{"formula": "tetragonal Cs2GeSnCl6", "sg": "P4/mmm", "xc": "PBE", "mean electron effective mass [electron masses]": 0.23}
{"formula": "Hf4ZrSe10", "sg": "P-3m1", "case": "+2.4% biaxial strain in the (0001) plane, other dimensions held", "xc": "PBE+D3(BJ)", "mean electron effective mass [electron masses]": 0.57}
{"formula": "orthorhombic Sr2ZrTiO6", "sg": "Amm2", "case": "at a pressure of 6 GPa", "xc": "LDA+U", "remark": "doubtful", "mean electron effective mass [electron masses]": 1.74}
{"formula": "rosiaite-type lead metaantimonate", "case": "+0.8% equibiaxial strain in (10-10)", "xc": "rev-vdW-DF2", "mean electron effective mass [electron masses]": 0.39}
{"formula": "cubic K3ScCl6", "sg": "Fm-3m", "xc": "LDA", "remark": "doubtful", "mean electron effective mass [electron masses]": 2.25}
{"formula": "Sr2CaTi2O7", "sg": "I4mm", "xc": "PBE", "mean electron effective mass [electron masses]": 0.61}
{"formula": "AgBF4", "sg": "Cmcm", "xc": "PBEsol+U", "mean electron effective mass [electron masses]": 0.61}
{"formula": "triclinic In8GeSiO16", "sg": "P-1", "case": "at a pressure of 6 GPa", "xc": "PBEsol", "mean electron effective mass [electron masses]": 0.21}
{"formula": "monoclinic SbB5N6", "sg": "Cm", "case": "same cell size and shape as AlB5N6", "xc": "rev-vdW-DF2", "mean electron effective mass [electron masses]": 1.00}
{"formula": "orthorhombic Cu2InGaO4", "sg": "Pmma", "xc": "PBE", "mean electron effective mass [electron masses]": 0.44}
{"formula": "hexagonal Ca5ZnO6", "sg": "P-6m2", "case": "under biaxial strain of +3% in the (0001) plane, other dimensions fixed", "xc": "PBE+D3", "mean electron effective mass [electron masses]": 0.46}
{"formula": "InGaS2", "case": "2D slab, same cell size and shape as InGaSe2", "xc": "PBE", "mean electron effective mass [electron masses]": 0.21}
{"formula": "In2Al3As5", "sg": "C2", "xc": "PBEsol", "mean electron effective mass [electron masses]": 0.07}
{"formula": "CsTlPtCl3Br3", "sg": "R3m", "xc": "LDA", "mean electron effective mass [electron masses]": 0.46}
{"formula": "AlB2N2P", "sg": "Cm", "xc": "mBJ", "mean electron effective mass [electron masses]": 0.61}
{"formula": "Mg2Zn3O5", "sg": "Imm2", "case": "-1.5% biaxial strain in the (001) plane", "xc": "PBEsol", "mean electron effective mass [electron masses]": 0.24}
{"formula": "rhombohedral AlInO3", "sg": "R-3c", "xc": "PBE", "mean electron effective mass [electron masses]": 0.27}
{"formula": "rhombohedral Na4MnSiF12", "sg": "R-3m", "xc": "LDA", "remark": "doubtful", "mean electron effective mass [electron masses]": 7.52}
{"formula": "TiO2", "sg": "P6222", "xc": "PBE", "mean electron effective mass [electron masses]": 1.20, "experiment": "TiO2 (anatase, I41/amd): electron mass 1 m_e (single crystal)"}
{"formula": "trigonal WMoSe2Te2", "sg": "P3m1", "case": "applied [11-20]–[0001] shear of +4.5%", "xc": "PBE+D3(BJ)", "remark": "doubtful: the differences between the cells may be largely numerical noise or rounding", "mean electron effective mass [electron masses]": 0.47}
{"formula": "rhombohedral LiAgNb2O6", "sg": "R3", "xc": "WC", "remark": "doubtful", "mean electron effective mass [electron masses]": 2.08}
{"formula": "rhombohedral ScInO3", "sg": "R32", "xc": "PBE", "mean electron effective mass [electron masses]": 0.34}
{"formula": "T2-MgAl2C2", "case": "-1.2% equibiaxial strain in (0001)", "xc": "PBE", "mean electron effective mass [electron masses]": 0.36}
{"formula": "orthorhombic Pb3ZrTi2O9", "sg": "Pmm2", "case": "under biaxial strain of +1% in the (001) plane, other dimensions fixed", "xc": "PBEsol", "remark": "doubtful", "mean electron effective mass [electron masses]": 1.10}
{"formula": "hexagonal Sc2GaAlO6", "sg": "P-6m2", "case": "-2.4% equibiaxial strain in (0001)", "xc": "PBEsol", "mean electron effective mass [electron masses]": 0.57}
{"formula": "HfTi3O8", "sg": "Cm", "case": "-1.5% biaxial strain in the (100) plane, other dimensions held", "xc": "PW91", "remark": "doubtful", "mean electron effective mass [electron masses]": 2.15}
{"formula": "WMo3S8", "sg": "P-6m2", "case": "-1% biaxial strain in the (0001) plane", "xc": "GFN1-xTB (tight binding)", "remark": "doubtful: it relaxed to a cell whose proportions differ from the given one's by over 8%", "mean electron effective mass [electron masses]": 1.00}
{"formula": "rhombohedral InAlB2N4", "sg": "R3m", "xc": "LDA", "mean electron effective mass [electron masses]": 0.45}
{"formula": "8H-silicon carbide", "sg": "P63mc", "case": "-1.5% equibiaxial strain in (0001)", "xc": "GFN1-xTB (tight binding)", "mean electron effective mass [electron masses]": 0.54, "experiment": "unstrained SiC (phase not stated): electron mass 0.6 m_e (mean value)"}
{"formula": "tetragonal manganese dioxide", "sg": "P42nm", "xc": "r2SCAN", "mean electron effective mass [electron masses]": 1.28}
{"formula": "WMoO6", "sg": "Pmm2", "case": "-0.75% uniaxial strain along [001]", "xc": "PBEsol", "remark": "doubtful: the gap is so narrow that the bands may be inverted", "mean electron effective mass [electron masses]": 0.22}
{"formula": "orthorhombic Ca2TiSnO6", "sg": "Amm2", "xc": "r2SCAN", "mean electron effective mass [electron masses]": 1.43}